Computed values

| Crystal | Space group | Method | Result | experimental value |
|---|---|---|---|---|
| magnesium orthovanadate | #166 | HSE06 | calculated minimum direct band gap 5.16 eV; crystal density 3.53 g/cm³; energy above the lowest-energy combination of other phases 20 meV/atom | Mg3V2O8 (Cmce): optical gap 3.85 eV (fundamental absorption boundary, optical absorption); Mg3V2O8 (orthorhombic, Cmce): density 3.473 g/cm³ (calculated from X-ray cell) |
| TlNbO2F2 | #7 | HSE06 | calculated minimum direct band gap 4.16 eV | - |